First-principles data

Compound	Space group	System	Theory	Result
Mn5Ga3	Cmmm	-	DFT (r2SCAN)	formation energy from the elements -0.18 eV per atom
Zr2NiAl3	R-3m	(12-32) surface	DFT (r2SCAN)	workfunction 3.90 eV